Simulation summary

At the transition-state theory on optB88-vdW//r2SCAN+rVV10 level, the reaction C6H15OSi* + H* → C6H16OSi at a full inhibitor layer of butyl(dimethylamino)dimethylsilane (bound by SiMe2(nBu)(NMe2) + H* → SiC6H15* + C2H7N; 2.7 per nm²) on amorphous Al2O3 surface with an OH density of 7.2 nm⁻² (1.11 nm² supercell) (remark: r2SCAN+rVV10 missed its lab check on layers' densities and losses; one patch of a glass that a learned potential made; the slab has a lower form) shows an Arrhenius activation energy E_a,f of the forward step, T = 250 °C of 0.26 eV, a base-10 logarithm of the forward rate constant in s⁻¹ at 250 °C of 10.4, a log k_b (base 10, backward reaction, s⁻¹) at 250 °C of 12.1, an E_a for desorption of the gaseous product (Arrhenius, 250 °C) of 1.33 eV and a 250 °C desorption rate constant of the gaseous product, as log10(k/s⁻¹) of 6.5.